tetragonal Ti3Bi4O12, at 2.5 GPa / HSE06 hybrid DFT (remark: doubtful: the result may have an error that comes from the set-up or the analysis) / strong-absorption onset (α = 10 μm⁻¹) 4.649 eV / reflectance R at λ = 589 nm 18.97 % / n(589 nm) 2.543 / n(193 nm) 2.828 / k at 193 nm 1.979; vs experiment: Ti3Bi4O12 (phase not stated) at ambient pressure: refractive index 2.59 (single crystal)